DFT results

vanadium nitride (VN) (space group P-6m2, no. 187), Be substituting for N
functional: r2SCAN
remark: a structure wasn't relaxed in its final electronic state
Bader charge of Be: 1.02 e
magnetic moment of Be: 0 μB
relaxation volume: 5.5 Å³
shortest Be-V distance: 2.12 Å
shortest Be-N distance: 2.63 Å

nickel silicide (Ni2Si) (space group Pnma, no. 62), Be diffusion by exchange with a vacancy, on Ni's site, paired with a vacancy of Ni, axes b < a < c
functional: r2SCAN
Bader charge of Be (at the transition state): 1.57 e
magnetic moment of Be (at the transition state): 0 μB
relaxation volume (at the transition state): -2.0 Å³
shortest Be-Si distance (at the transition state): 2.26 Å
shortest Be-Ni distance (at the transition state): 2.32 Å

molybdenum carbide (MoC) (space group P-6m2, no. 187), Be diffusion by exchange with a vacancy, on Mo's site, paired with a vacancy of Mo
functional: r2SCAN
Bader charge of Be (in the lowest state): 1.68 e
magnetic moment of Be (in the lowest state): 0 μB
relaxation volume (in the lowest state): -2.1 Å³
shortest Be-C distance (in the lowest state): 1.81 Å

wurtzite BeO (space group P6_3mc, no. 186), complex formed by interstitial H and Li substituting for Be, charge 0
functional: r2SCAN
Bader charge of Be (mean over 5 atoms 2.8 Å from the defect's centre): 1.72 e
Bader charge of O (mean over 2 atoms 3.1 Å from the defect's centre): -1.72 e